Computed values

compound	method	remark	thermodynamic threshold (T = 0 K) [eV]
gas-phase electron-impact dissociative ionization FeBr + e⁻ → Br⁺ + Fe + 2e⁻	B2GP-PLYP-D3(BJ)//ωB97X-D3(BJ)	not checked against measurements; includes a large, rough spin-orbit shift; a ground state's spin is unsure	14.48
fragmentation of a free PtO molecule into the Pt⁻ anion and atomic oxygen upon electron capture	CCSD(T)//ωB97X-D3(BJ)	not checked against measurements; some of this molecule's thresholds have a large triples correction; includes a large, rough spin-orbit shift	1.91
gas-phase dissociative electron attachment e⁻ + GaMe2(OtBu) → GaMe2⁻ + OtBu	B2GP-PLYP-D3(BJ)//ωB97X-D3(BJ)	not checked against measurements	3.30
F⁻ formation from gaseous LuF<sub>2</sub> by electron-induced ion-pair dissociation, leaving LuF⁺	CCSD(T)//ωB97X-D3(BJ)	not checked against measurements	9.50
gas-phase dissociative ionization e⁻ + SnH2Me2 → SnH2Me⁺ + CH3 + 2 e⁻	ωB97M-V//ωB97X-D3(BJ)	not checked against measurements	10.02
the gas-phase ion-pair formation e⁻ + BiI2 → BiI⁺ + I⁻ + e⁻	B2GP-PLYP-D3(BJ)//ωB97X-D3(BJ)	not checked against measurements	6.59
Cl⁺ fragment ion production via e⁻ + RuCl₂(NH₂) → RuCl(NH₂) + Cl⁺ + 2e⁻ in the gas phase	B2GP-PLYP-D3(BJ)//ωB97X-D3(BJ)	not checked against measurements	16.06
the gas-phase dissociative electron attachment e⁻ + WOCl4(AsH3) → WCl4(AsH3)⁻ + O	ωB97M-V//ωB97X-D3(BJ)	not checked against measurements	3.26
gas-phase dissociative ionization e⁻ + SiEt → Si⁺ + C2H5 + 2 e⁻	PBE0-D3(BJ)//ωB97X-D3(BJ)	not checked against measurements	10.96
the gas-phase dissociative ionization e⁻ + Al(EtCp)Me2 → Al(EtCp)Me⁺ + CH3 + 2 e⁻	r²SCAN-D4//ωB97X-D3(BJ)	not checked against measurements	7.99
gas-phase EI fragmentation GeH<sub>2</sub>Br + e⁻ → [GeH<sub>2</sub>]⁺ (ion–neutral complex) + Br + 2e⁻	B2GP-PLYP-D3(BJ)//ωB97X-D3(BJ)	not checked against measurements	11.23
the gas-phase dissociative electron attachment e⁻ + Ga(allyl) → Ga⁻ + allyl	CCSD(T)//ωB97X-D3(BJ)	not checked against measurements; an atom's spin-orbit lowering may be too small	2.02